We ran DFT-r2SCAN on YIn2Ga2Sb5 (space group Immm) and found that its density of states within about 0.2 eV of the Fermi level is 0.620 states/eV per atom.
We ran r²SCAN+D3(BJ) on C3H3BrN2S3 (space group P21/m) and found that its formation energy is 0.11 eV per atom.